CsTaP₂ (C2/c, monoclinic); r2SCAN; calculated E_g (direct) 0.39 eV